DFT results

Compound, Symmetry, Case, Functional, Remark, Result
GeAsSe, "Pnna, no. 52", point defect Na_i, r2SCAN+rVV10, this charge state isn't settled, Na–Se nearest-neighbour bond length for charge -1 2.72 Å
As2Se3, "C2/m, no. 12", point defect Na_i, DD-RSH-CAM, -, Na–Se nearest-neighbour bond length for charge +1 2.79 Å
γ-InSe, "R3m, no. 160", point defect Na_i, HSE06, -, Na–Se nearest-neighbour bond length for charge +1 2.84 Å